Calculated properties

## ordered Sn0.25Si0.75 (P1), neutral vacancy on the Sn sublattice (site 1 of 2), supercell of 32 atoms, under tin-rich conditions
HSE06 hybrid DFT results
remark: doubtful: it includes the strain energy of another functional's geometry
defect formation energy: 3.80 eV

## In6P5As (Pmm2), neutral vacancy on the In sublattice (site 2 of 4), relative to the pure elements, supercell of 24 atoms
SOGGA results
remark: doubtful: it includes the strain energy of another functional's geometry
defect formation energy: 4.32 eV